Calculated properties

MnCuSb2 in P-3m1, trigonal by r²SCAN → volume per atom 20.2 Å3/atom
Pd8Al2Ge in C2/m, monoclinic by r²SCAN → Ge 4p electron count per atom (filled states) 2.7, Ge 4p-band center vs. E_F (occupied states) -4.10 eV
Sc3Ru2Sn in P4/mmm, tetragonal by r²SCAN → bare plasma frequency ω_pl 4.49 eV, root mean square (RMS) electron velocity on the Fermi surface 6.40 ×10⁵ m/s, figure of merit ρ_0λ 16.2 ×10⁻¹⁶ Ω m², lowest Drude plasma frequency 3.85 eV, maximum plasma energy ħω_p 4.78 eV, product of bulk resistivity and mean free path (ρ_0λ) along the optimal axis 14.5 ×10⁻¹⁶ Ω m²
Zr3AuS in Cmcm, orthorhombic by r²SCAN → distance between the nearest zirconium and sulfur atoms 2.48 Å, distance between the nearest zirconium and gold atoms 2.84 Å
MgIrSi in Pnma, orthorhombic by r²SCAN → volume per atom 15.4 Å3/atom
Pd3AgHg2 in Cmmm by r²SCAN → Pd 4d electron count per atom (filled states) 9.6, Pd 4d-band center vs. E_F (occupied states) -2.32 eV, Ag 4d electron count per atom (filled states) 9.9, Ag 4d-band center vs. E_F (occupied states) -4.37 eV, Hg 5d electron count per atom (filled states) 9.9, Hg 5d-band center vs. E_F (occupied states) -7.55 eV
RbSrAsCl6 in P312, trigonal by r²SCAN+rVV10 → CBM effective mass 1.70 mₑ
Sc4CuAg3 in P4/mmm, tetragonal by r²SCAN → optical dielectric constant (real part, 633 nm) -2.4, imaginary permittivity ε″ at 633 nm 6.6
Sr2PtZn3Ga4 in P-4m2 by r²SCAN → ρλ along the worst axis 28.5 ×10⁻¹⁶ Ω m²
C10H10Br2Cl6N2Sn in P21/c by r²SCAN with spin–orbit coupling → valence-band spin splitting Δ_v 0.00 meV, valence-band spin-splitting strength α_v 0.00 eV Å, conduction-band spin splitting Δ_c 0.00 meV, spin-splitting coefficient α_CB 0.00 eV Å
ScFeGa5 in P4/mmm, tetragonal by r²SCAN → theoretical electronic band gap 0.00 eV
CaMgAg4Ga2 in R-3m, rhombohedral by r²SCAN → σ_abs/V for a small spherical nanoparticle in water at λ = 400–700 nm 21 μm²/μm³, σ_abs/V for a small spherical nanoparticle in water at λ = 700–1350 nm 3.8 μm²/μm³
BiSc2TeO8 in Cmmm, orthorhombic by r²SCAN → density of states at the Fermi energy including spin-orbit interaction 0.10 per eV per atom
CaLa2Co9 in R-3m, rhombohedral by r²SCAN → average QTAIM charge of Ca 1.34 e, average QTAIM charge of La 1.12 e, average QTAIM charge of Co -0.40 e
Sr2PdAu4Ge3 in P-4m2, tetragonal by r²SCAN → ρλ along the worst axis 30.0 ×10⁻¹⁶ Ω m²
ScMgPdAl in F-43m by r²SCAN → volume per atom 17.0 Å3/atom
Zr2TiNi2Pd2As4 in Pm by r²SCAN → volume per atom 16.7 Å3/atom
ordered Ta0.75Nb0.25Mn in Pmmm, orthorhombic by r²SCAN → distance between the nearest tantalum and manganese atoms 2.63 Å, distance between the nearest niobium and manganese atoms 2.64 Å
LaMg2Ga2 in I4/mmm, tetragonal by r²SCAN → ρλ along the worst axis 26.1 ×10⁻¹⁶ Ω m²
Dy2Mo2O7 in I41/a, tetragonal by r²SCAN+U → T_C without 4f moments 116 K, mean-field transition temperature T_MF without 4f moments 177 K, Curie–Weiss temperature excluding 4f moments 177 K, energy span of the magnon dispersion 66 meV, quadratic spin-wave dispersion coefficient 100 meV Å², exchange stiffness parameter 1.2 pJ/m
Gd6FeBi2 in P-62m by r²SCAN+rVV10 (remark: metallic, and in good metals electrons carry most of the heat) → B/G ratio 1.90, v_l 3.29 km s⁻¹, transverse acoustic velocity 1.83 km s⁻¹, Debye sound velocity v_D 2.03 km s⁻¹, θ_D 198 K, minimum lattice thermal conductivity 0.41 W m-1 K-1
thiourea (CH4N2S) in Pnma by r²SCAN with spin–orbit coupling → valence-band spin splitting Δ_v 0.00 meV, valence-band spin-splitting strength α_v 0.00 eV Å, conduction-band spin splitting Δ_c 0.00 meV, spin-splitting coefficient α_CB 0.00 eV Å
YNiIr2B in P4/mmm, tetragonal by r²SCAN → reflectance at 450 nm 51 %, reflectance at 550 nm 54 %, reflectance at 633 nm 54 %, reflectance at 650 nm 54 %
Ba2FeTeO6 in I4/mmm, tetragonal by r²SCAN+U → CBM effective mass 0.35 mₑ
Rh2FeGe in I4/mmm, tetragonal by HSE → theoretical electronic band gap 0.00 eV
PuMg2Sb2 in P-3m1, trigonal by r²SCAN+rVV10 → magnetic moment on the plutonium atom 5.44 Bohr magnetons, magnetic moment on the antimony atom -0.04 Bohr magnetons
Ag2MgAsS4 in I-4, tetragonal by r²SCAN → μ_0M 0.049 T, DOS spin polarization at E_F 30 %
Rb2CeBr8 in C2/m, monoclinic by HSE → theoretical electronic band gap 2.18 eV
MgPdAl2 in Cmcm by r²SCAN → Pd 4d electron count per atom (filled states) 9.4, Pd 4d-band center vs. E_F (occupied states) -4.22 eV, Al 3p electron count per atom (filled states) 2.5, Al 3p-band center vs. E_F (occupied states) -3.28 eV
Cs2AgU2S6 in C2/m, monoclinic by r²SCAN+rVV10 → mean Cs Bader volume 36.9 Å³, mean Ag Bader volume 20.6 Å³, mean U Bader volume 18.8 Å³, mean S Bader volume 31.0 Å³
Cu(IO3)2 in P21/m, monoclinic by r²SCAN+rVV10 → onset of opposite-spin states below the top of the valence band 0.41 eV, fully spin-polarised energy range at the bottom of the conduction band 1.59 eV
TlSnBr5 in C2/c, monoclinic by r²SCAN+rVV10 → E_hull 58 meV atom⁻¹, cohesive energy (E_coh) 2.67 eV/atom, crystallographic density D_x 5.16 g/cm^3, heat of formation with spin-orbit effects included -0.756 eV/atom